r²SCAN gives an ordered alloy with As on 1 of 32 Si sites in Si (Fd-3m) (neutral Si31As cell of symmetry I-43m, in shear on (111) along [11-2], other stresses relaxed) a volume change (at 21% shear strain) of -1.4 %, a volume change (at 24.5% shear strain) of -1.9 %, a volume change (at 28% shear strain) of -2.6 %, a volume change (at 31.5% shear strain) of -3.4 %, a volume change (at 35% shear strain) of -4.4 % and a volume change (at 38.5% shear strain) of -5.3 %.
r²SCAN predicts that an ordered alloy with Cd on 1 of 8 Al sites in AlN (P63mc) (wurtzite structure, neutral Al7CdN8 cell of symmetry P3m1, in shear on (10-10) along [-12-10], other stresses relaxed) has a volume change (at 21% shear strain) of -1.8 %, a volume change (at 24.5% shear strain) of -2.7 %, a volume change (at 26.2% shear strain) of -3.3 % and a volume change (at 28% shear strain) of -4.0 %.
r²SCAN gives an ordered substitutional alloy with B occupying 1/8 of the Ga sites in GaAs (No. 216) (electrically neutral F-43m cell of Ga7BAs8, shear loading along [11-2] on (111), fully relaxed apart from the imposed shear) a volume change (at 1.4% shear strain) of 0.0 %, a volume change (at 3.5% shear strain) of 0.0 %, a volume change (at 7% shear strain) of -0.1 %, a volume change (at 10.5% shear strain) of -0.2 %, a volume change (at 14% shear strain) of -0.3 % and a volume change (at 17.5% shear strain) of -0.5 %.
r²SCAN predicts that Ta (No. 229) (uniaxial strain ⊥ (110), zero transverse strain) has a volume change (at 1.2% tensile strain) of 1.2 %, a volume change (at 3% tensile strain) of 3.0 % and a volume change (at 6% tensile strain) of 6.0 %.